Within rev-vdW-DF2, Sb in place of one Co atom 3.8 Å below the Si-terminated CoSi2(111) surface (remark: this method missed its lab check on pure metals; the thin clean slab is slightly more stable with its upper planes slid; metastable, as a structure with a displaced host atom lies lower) is found to have a substitution energy (Sb taken from gaseous SbH3 minus 3/2 H2, Co returned to ferromagnetic solid Co) of 2.25 eV.
Within DFT (r2SCAN), orthorhombic Pca2_1 HfO$_{2}$ with La and Sc on 6.25% and 6.25% of the cation sites and compensating V_O on 3.12% of the O sites (zero stress, one Hf$_{28}$La$_{2}$Sc$_{2}$O$_{62}$ SQS supercell, coherent switching, oxygen moving across the cation planes, Pbcm pathway) (remark: not checked against measurements) is found to have a switching barrier of 153.5 meV per formula unit, an energy of the reversed state relative to the start, with the dopants left in place of -4.3 meV per formula unit and a spontaneous polarization (half the charge switched along c) of 67.1 μC/cm².
Within PBE0-D3(BJ)/SMD//B3LYP-D4 with 12 explicit outer waters, the acid dissociation [Cr(HO$_{2}$)(H$_{2}$O)$_{5}$]²⁺ ⇌ [Cr(HO$_{2}$)(OH)(H$_{2}$O)$_{4}$]⁺ + H⁺ in water (ligand, in any protonation state: peroxide) (remark: the same calculation in ωB97M-V/SMD missed its lab check; the method's mean absolute error on like measurements is 2.2 log units) is found to have a pKa at 25 °C of 1.0.
polar orthorhombic (Pca21) HfO2 with Ti on 6.25% of the cation sites ((111) film at +1% biaxial strain, one quasi-random Hf30Ti2O64 cell, uniform polarization reversal with oxygen crossing the cation planes, through Pbcm) was studied in HSE06 on r2SCAN+rVV10 geometries (remark: not checked against measurements), where its switching barrier equals 192.5 meV per formula unit.
Within optB88-vdW//rev-vdW-DF2, the Si-terminated TiSi(210) slab with CH$_{3}$CH$_{2}$CH$_{2}$CH$_{3}$ adsorbed (bulk axes b < c < a) (remark: the same calculation in rev-vdW-DF2 missed its lab check on binding energies) is found to have a harmonic free energy of adsorption at 10 Pa (200 °C) of 0.60 eV, a harmonic free energy of adsorption at 10 Pa (300 °C) of 0.83 eV and a harmonic free energy of adsorption at 10 Pa (400 °C) of 1.06 eV.
Within LDA on rescaled PBEsol geometries, the B step edge (close-packed, triangular microfacet) on the (111) face of Ag [Fm$\bar{3}$m] (one atomic layer in height, derived from (775) without reconstruction, steps separated by terraces of width 15.7 Å) (remark: such dipoles came out smaller than the few measured ones) is found to have a step dipole moment per period (positive if it lowers the work function) of 0.118 D.
Within PBEsol + Landauer transport, the CsCl-type RhAl(110) / CsCl-type IrAl(110) junction (bottom → top, ε$_{max}$ = 0.3%, close-packed rows ∥) (remark: the same calculation in r2SCAN missed its lab check on sharp joins of pure metals; an idealized interface) is found to have a specific resistance of 1.52 fΩ m², a mean electron reflection probability (incident from the lower RhAl) of 43.2 %, a mean electron reflection probability (incident from the upper IrAl) of 28.6 % and a Landauer conductance per area of 0.2362 ×10¹⁵ S/m².
An In atom (with a share of the trapped electrons; neighbours O at 2.10, 2.20, 2.23 and 2.45 Å; nearest metal In at 2.93 Å; 1.74 Å from the defect) at an O vacancy holding one H (charge -1; as H on metal; the missing O was bonded to 3 In; nearest metals In at 1.7 Å, In at 1.9 Å, In at 2.4 Å, Ga at 3.4 Å and In at 3.4 Å) in a-In-Ga-O (cation ratio In:Ga = 1:1) was studied in LAK on r2SCAN geometries (remark: such values missed their lab check, which had only other elements; a learned potential made the glass; metals trap two of the electrons, and in HSE06 such forms are almost never as stable as charge +1), where its quadrupole coupling C_Q of ¹¹⁵In equals 303 MHz and its field-gradient asymmetry η equals 0.04.